DFT results

crystal; space group; case; theory; remark; result
rutile TiO2; P42/mnm, No. 136; Os_{Ti} center, charge -1, spin 1/2, about C2h symmetry, nucleus: Os with 6 O at 2.00 to 2.06 Å, part of the defect and with the most spin; r2SCAN on HSE06 geometries; -; Voronoi spin population of the atom 0.743 electrons
hexagonal La2O3; -; Al_{La}–Zr_{La} complex, charge 0, spin 1/2, about Cs symmetry, nucleus: La with 7 O at 2.40 to 2.65 Å, 4.01 Å from the atom with the most spin, mean of 2 alike; DD-PBE0 on HSE06 geometries; this charge is never the stable one; Voronoi spin population of the atom 0.004 electrons
diamond cubic Si; Fd-3m, No. 227; Se_{Si}–Te_{Si} complex, charge +1, spin 1/2, about C3v symmetry, nucleus: Si with 4 Si at 2.35 to 2.36 Å, 3.87 Å from the atom with the most spin, mean of 3 alike; DD-PBE0 on HSE06 geometries; "probably depends on the cell's size; sensitive to the k-mesh"; Voronoi spin population of the atom 0.009 electrons
o-HfO2; Pca21, No. 29; Mg_{Hf}–Sc_{Hf} complex, charge 0, spin 1/2, about C1 symmetry, nucleus: Hf with 7 O at 2.03 to 2.26 Å, 4.61 Å from the atom with the most spin; HSE06 hybrid DFT; "a lower, rearranged state exists; the electron may be partly the host's own"; "Voronoi spin population of the atom 0.002 electrons; N_p↑ − N_p↓ in the atom's PAW sphere 0.001 electrons"